DFT results

crystal; space group; system; theory; remark; result
FePt₄Pd₄; I4/mmm, #139; -; PBEsol; -; calculated band gap Eg 0.00 eV
CoCrS₂Br₂; -; sheet, uniaxial strain of -1% parallel to the shortest primitive vector; PBEsol; -; net magnetization 0.50 μB/atom
CrIr; P4/mmm, #123; -; RPA@PBEsol; doubtful: it includes the strain energy of another functional's geometry; ΔHf -0.23 eV/atom
Sn₂CrTe₂F₂; P4̄m2, #115; -; PBEsol; not the ground state; ΔHf -0.84 eV/atom
NiTa2Br12; P-1; -; r2SCAN+rVV10; -; net magnetization 0.13 μB/atom
In7Te10; R32; +0.75% biaxial strain in the (0001) plane; r2SCANh; -; calculated band gap Eg 1.86 eV
CoPt2Cu; P4/mmm; -; EAM (force field); -; lowest optical phonon frequency at Γ (imaginary shown as negative) 79.35 cm^-1
Zr₂GeSb₃; P4̄m2, #115; -; PBEsol; -; lowest optical phonon frequency at Γ (imaginary shown as negative) 72.09 cm^-1
Ru₃Ni; Imm2, #44; -; HSE03; -; calculated band gap Eg 0.00 eV
Ba2ZnUO6; Fm-3m; -; PBEsol; -; "G_Hill 49.09 GPa; Young's modulus (Voigt–Reuss–Hill average) 129.8 GPa; single-crystal elastic constant C11 174.6 GPa; single-crystal elastic constant C12 95.74 GPa; single-crystal elastic constant C44 56.83 GPa"
FeCoPtNi; P2/m; -; r2SCAN; doubtful: it includes the strain energy of another functional's geometry; ΔHf -0.13 eV/atom
SrLi₄Ge₃; P4/mmm, #123; -; r2SCAN; -; ΔHf -0.36 eV/atom